First-principles data

DD-r²SCAN gives Li on Hf's site in monoclinic HfO2 in P21/c (net spin 3 μB at charge +2 and 2 μB at charge +1) (remark: the same atoms are lower as another defect; the spin is unsure; the host itself traps this carrier about as well) a transition level above valence band (+2/+1) of 0.72 eV and a transition level below conduction band (+2/+1) of 5.86 eV.